Simulation summary

The reaction H(surface) + 1/2 Br2(g) → Br(surface) + 1/2 H2(g) on Si(100) 2×1 with both atoms of every dimer bearing one H, and Br in place of 0.8 H per nm² (cell area 1.18 nm²) was studied in rev-vdW-DF2//r2SCAN+rVV10 (remark: r2SCAN+rVV10 missed its lab check on metals), where its cumulative average reaction energy up to this coverage, starting from zero equals -1.36 eV.
Within rev-vdW-DF2//r2SCAN+rVV10, the reaction HBr(g) → HBr(surface, split or whole) on originally adsorbate-free amorphous HfO2 following an uptake of 0.8 HBr per nm² (cell area 1.20 nm²) (remark: not checked against measurements; one patch of a glass that a learned potential made) is found to have a cumulative average reaction energy up to this coverage, starting from zero of -2.44 eV.
Within RPBE//r2SCAN+rVV10, the reaction OH(surface) + 1/2 Cl2(g) → Cl(surface) + 1/2 O2(g) + 1/2 H2(g) on rearranged OH-bearing amorphous InGaZnO4 slab with 0.9 Cl atoms per nm² in place of OH (cell area 1.16 nm²) (remark: not checked against measurements; one patch of a glass that a learned potential made) is found to have a cumulative average reaction energy up to this coverage, starting from zero of 0.49 eV.
The reaction HF(g) → F(surface) + 1/2 H2(g) on Mo(100) surface carrying 7.6 adsorbed fluorine atoms per nm², with no termination before adsorption (cell area 0.79 nm²) was studied in RPBE//r2SCAN+rVV10 (remark: r2SCAN+rVV10 missed its lab check; r2SCAN+rVV10's magnetism here may be an artefact), where its cumulative average reaction energy up to this coverage, starting from zero equals -1.32 eV.
The reaction S(surface) + 2 H2O(g) → 2 O(surface) + H2S(g) + H2(g) on O-substituted monolayer MoS2 (5.7 S replaced per nm², 2 O per replaced S) (cell area 1.40 nm²) was studied in RPBE//r2SCAN+rVV10 (remark: not checked against measurements; a rebuilt layer, which a real surface needn't reach), where its cumulative average reaction energy up to this coverage, starting from zero equals 2.59 eV and its incremental reaction energy, averaged from 2.9 per nm² up to this coverage equals 2.18 eV.
The reaction 1/2 F2(g) → F(surface) on Al(110) surface carrying 2.2 adsorbed fluorine atoms per nm², with no termination before adsorption (cell area 0.90 nm²) was studied in RPBE//r2SCAN+rVV10 (remark: r2SCAN+rVV10 missed its lab check), where its cumulative average reaction energy up to this coverage, starting from zero equals -4.13 eV and its incremental reaction energy, averaged from 1.1 per nm² up to this coverage equals -4.10 eV.
Within r2SCAN+rVV10, the reaction O(surface) + F2(g) → 2 F(surface) + 1/2 O2(g) on initially bare wurtzite ZnO(10-10) with 0.7 O/nm² each replaced by 2 F (cell area 1.34 nm²) (remark: not checked against measurements) is found to have a cumulative average reaction energy up to this coverage, starting from zero of -4.84 eV.
Within RPBE//r2SCAN+rVV10, the reaction HF(g) → HF(surface, split or whole) on rearranged fluorinated β-Ga2O3(010) surface (terminal and bridging F) at an adsorbed HF coverage of 5.8 nm⁻² (cell area 1.37 nm²) (remark: not checked against measurements; a rebuilt layer, which a real surface needn't reach) is found to have a cumulative average reaction energy up to this coverage, starting from zero of -0.65 eV and an incremental reaction energy, averaged from 4.4 per nm² up to this coverage of -0.98 eV.
Within RPBE//r2SCAN+rVV10, the reaction NH2(surface) + HBr(g) → Br(surface) + NH3(g) on a-Si3N4 with mixed NH2/NH termination (restructured, 1.7 NH2 groups/nm² exchanged for Br) (cell area 1.16 nm²) (remark: not checked against measurements; its edge-sharing tetrahedra may be unusually reactive; one patch of a glass that a learned potential made) is found to have a cumulative average reaction energy up to this coverage, starting from zero of -0.41 eV and an incremental reaction energy, averaged from 0.9 per nm² up to this coverage of -0.36 eV.
Within RPBE//r2SCAN+rVV10, the reaction H(g) → H(surface) on bare InP(110) following hydrogen adsorption, 16.3 × 10¹⁴ cm⁻² H added (cell area 1.47 nm²) (remark: r2SCAN+rVV10 missed its lab check on metals; a rebuilt layer, which a real surface needn't reach) is found to have a cumulative average reaction energy up to this coverage, starting from zero of -2.21 eV.
The reaction HF(g) → F(surface) + 1/2 H2(g) on bare RuAl(110) following fluorine adsorption, 16.0 × 10¹⁴ cm⁻² F added (cell area 1.00 nm²) was studied in RPBE//r2SCAN+rVV10 (remark: r2SCAN+rVV10 missed its lab check; a rebuilt layer, which a real surface needn't reach; r2SCAN+rVV10's magnetism here may be an artefact), where its cumulative average reaction energy up to this coverage, starting from zero equals -1.03 eV.
Within r2SCAN+rVV10, the reaction 1/2 Br2(g) → Br(surface) on Cu(110) surface carrying 16.7 adsorbed bromine atoms per nm², with no termination before adsorption (cell area 0.72 nm²) (remark: this method missed its lab check; a rebuilt layer, which a real surface needn't reach) is found to have a cumulative average reaction energy up to this coverage, starting from zero of -1.48 eV and an incremental reaction energy, averaged from 11.2 per nm² up to this coverage of -0.92 eV.
Within RPBE//r2SCAN+rVV10, the reaction OH(surface) + HCl(g) → Cl(surface) + H2O(g) on 4H-SiC(0001), with one OH on each top Si atom, after replacing 6.1 OH per nm² by Cl (0.98 nm² cell) (remark: r2SCAN+rVV10 missed its lab check on metals; on the hexagonally stacked one of this polytype's two terraces; the starting surface has a lower form) is found to have a cumulative average reaction energy up to this coverage, starting from zero of 0.57 eV and an incremental reaction energy, averaged from 3.1 per nm² up to this coverage of 0.63 eV.
Within RPA@PBEsol//r2SCAN+rVV10, the reaction 1/2 Br2(g) → Br(surface) on initially bare Si0.5Ge0.5(100), with buckled dimers (p(2×2)), after adsorbing 8.2 Br per nm² (cell area 1.23 nm²) (remark: r2SCAN+rVV10 missed its lab check on metals; a rebuilt layer, which a real surface needn't reach; one random arrangement of the alloy) is found to have a cumulative average reaction energy up to this coverage, starting from zero of -1.77 eV.
The reaction O(surface) + 2 HF(g) → 2 F(surface) + H2O(g) on fluorinated bixbyite In2O3(111) with a bridging F density of 3.4 nm⁻², after 2-for-1 replacement of 0.6 O nm⁻² by F (cell area 1.78 nm²) was studied in r2SCAN+rVV10 (remark: not checked against measurements), where its cumulative average reaction energy up to this coverage, starting from zero equals -1.64 eV.
Within RPBE//r2SCAN+rVV10, the reaction H2S(g) → S(surface) + H2(g) on Ni(100) surface carrying 1.0 adsorbed sulfur atoms per nm², with no termination before adsorption (cell area 0.96 nm²) (remark: r2SCAN+rVV10 missed its lab check) is found to have a cumulative average reaction energy up to this coverage, starting from zero of -2.28 eV.
The reaction Cl(g) → Cl(surface) on W(110) surface carrying 4.7 adsorbed chlorine atoms per nm², with no termination before adsorption (cell area 0.85 nm²) was studied in RPBE//r2SCAN+rVV10 (remark: r2SCAN+rVV10 missed its lab check), where its cumulative average reaction energy up to this coverage, starting from zero equals -3.61 eV.
The reaction 1/2 Cl2(g) → Cl(surface) on bare AlN(10-10) following chlorine adsorption, 8.6 × 10¹⁴ cm⁻² Cl added (cell area 0.93 nm²) was studied in rev-vdW-DF2//r2SCAN+rVV10 (remark: not checked against measurements; a rebuilt layer, which a real surface needn't reach), where its cumulative average reaction energy up to this coverage, starting from zero equals -1.52 eV and its incremental reaction energy, averaged from 6.5 per nm² up to this coverage equals 0.38 eV.
Within rev-vdW-DF2//r2SCAN+rVV10, the reaction O(surface) + 2 HF(g) → 2 F(surface) + H2O(g) on anatase-phase TiO2(101) slab, bare at the start, after O → 2 F replacement at 0.9 O sites per nm² (cell area 1.16 nm²) (remark: not checked against measurements) is found to have a cumulative average reaction energy up to this coverage, starting from zero of -1.30 eV.
The reaction 1/2 H2(g) → H(surface) on initially bare Ir(111), after adsorbing 1.3 H per nm² (0.76 nm² cell) was studied in rev-vdW-DF2//r2SCAN+rVV10 (remark: r2SCAN+rVV10 missed its lab check), where its cumulative average reaction energy up to this coverage, starting from zero equals -0.50 eV.
The reaction OH(surface) + HCl(g) → Cl(surface) + H2O(g) on hydroxylated h-La2O3(0001) (rearranged, surface OH) after OH → Cl substitution at 0.8 nm⁻² (cell area 1.20 nm²) was studied in rev-vdW-DF2//r2SCAN+rVV10 (remark: not checked against measurements), where its cumulative average reaction energy up to this coverage, starting from zero equals -1.31 eV.
The reaction 1/2 H2(g) → H(surface) on bare TiN(100) following hydrogen adsorption, 11.2 × 10¹⁴ cm⁻² H added (cell area 0.71 nm²) was studied in RPBE//r2SCAN+rVV10 (remark: not checked against measurements; a rebuilt layer, which a real surface needn't reach), where its cumulative average reaction energy up to this coverage, starting from zero equals 0.13 eV and its incremental reaction energy, averaged from 8.4 per nm² up to this coverage equals 0.17 eV.
Within rev-vdW-DF2//r2SCAN+rVV10, the reaction OH(surface) + 1/2 Cl2(g) → Cl(surface) + 1/2 O2(g) + 1/2 H2(g) on GaN(0001), with OH on three in four of the top Ga atoms and H2O on the rest, after replacing 8.6 OH per nm² by Cl (1.05 nm² cell) (remark: not checked against measurements; a rebuilt layer, which a real surface needn't reach; the polar slab has an unscreened field; the starting surface has a lower form) is found to have a cumulative average reaction energy up to this coverage, starting from zero of 1.32 eV.
Within r2SCAN+rVV10, the reaction HCl(g) → HCl(surface, split or whole) on initially bare rutile SnO2(110), after adsorbing 1.6 HCl per nm² (1.29 nm² cell) (remark: not checked against measurements; sensitive to the slab's thickness) is found to have a cumulative average reaction energy up to this coverage, starting from zero of -2.51 eV and an incremental reaction energy, averaged from 0.8 per nm² up to this coverage of -2.55 eV.
The reaction 1/2 F2(g) → F(surface) on Ge(100) slab with F surface coverage of 9.4 atoms per square nanometre, built from the bare p(2×2) surface with buckled dimers (cell area 1.28 nm²) was studied in RPBE//r2SCAN+rVV10 (remark: r2SCAN+rVV10 missed its lab check on metals; a rebuilt layer, which a real surface needn't reach), where its cumulative average reaction energy up to this coverage, starting from zero equals -3.13 eV and its incremental reaction energy, averaged from 7.8 per nm² up to this coverage equals -2.80 eV.
Within RPBE//r2SCAN+rVV10, the reaction HI(g) → I(surface) + 1/2 H2(g) on initially bare Ag(111), after adsorbing 10.4 I per nm² (0.86 nm² cell) (remark: r2SCAN+rVV10 missed its lab check; a rebuilt layer, which a real surface needn't reach) is found to have a cumulative average reaction energy up to this coverage, starting from zero of -0.56 eV.
Within RPBE//r2SCAN+rVV10, the reaction O(surface) + F2(g) → 2 F(surface) + 1/2 O2(g) on initially bare ZrO2(-111) (monoclinic phase), 6.8 O/nm² exchanged, 2 F in for every O out (cell area 1.33 nm²) (remark: not checked against measurements) is found to have a cumulative average reaction energy up to this coverage, starting from zero of -4.36 eV.
The reaction 1/2 F2(g) → F(surface) on clean C(100)-(2×1) surface of diamond, with symmetric dimers, after uptake of 7.9 F atoms/nm² (cell area 1.01 nm²) was studied in rev-vdW-DF2//r2SCAN+rVV10 (remark: r2SCAN+rVV10 missed its lab check on metals; r2SCAN+rVV10's magnetism here may be an artefact), where its cumulative average reaction energy up to this coverage, starting from zero equals -3.76 eV and its incremental reaction energy, averaged from 4.0 per nm² up to this coverage equals -3.75 eV.
Within RPBE//r2SCAN+rVV10, the reaction H(g) → H(surface) on Ru(0001) surface carrying 15.9 adsorbed hydrogen atoms per nm², with no termination before adsorption (cell area 0.76 nm²) (remark: r2SCAN+rVV10 missed its lab check) is found to have a cumulative average reaction energy up to this coverage, starting from zero of -2.69 eV.
Within rev-vdW-DF2//r2SCAN+rVV10, the reaction Br(g) → Br(surface) on initially bare NiSi(010) surface (Pnma, shortest axis b) at an adsorbed Br coverage of 3.5 nm⁻² (cell area 1.13 nm²) (remark: not checked against measurements; a rebuilt layer, which a real surface needn't reach; the starting surface has a lower form) is found to have a cumulative average reaction energy up to this coverage, starting from zero of -3.10 eV.
Within RPBE//r2SCAN+rVV10, the reaction O(surface) + F2(g) → 2 F(surface) + 1/2 O2(g) on initially clean α-MoO3(010) after 1:2 replacement of oxygen by fluorine (10.8 O nm⁻² replaced) (cell area 1.29 nm²) (remark: not checked against measurements; a rebuilt layer, which a real surface needn't reach; the slab may be too thin) is found to have a cumulative average reaction energy up to this coverage, starting from zero of -3.51 eV.